First-principles data

When CdHgZnS3 (space group P3m1, no. 156) is calculated with PET-MAD-S 1.6 (machine-learned potential), the lowest optical phonon at the zone centre (negative if imaginary) is 27.21 cm⁻¹.
When FeNiSi2 (space group P21, no. 4) is calculated with PET-OMat-S (machine-learned potential), the lowest optical phonon at the zone centre (negative if imaginary) is 173.4 cm⁻¹.
We ran PBEsol on Ti2HfCN2 (space group I4/mmm, no. 139) and found that its lowest optical phonon at the zone centre (negative if imaginary) is 187.5 cm⁻¹.
When BiSb3Se3Te3 (space group Cm, no. 8) is calculated with PET-MAD-S 1.6+D3(BJ) (machine-learned potential), the lowest optical phonon at the zone centre (negative if imaginary) is 37.08 cm⁻¹.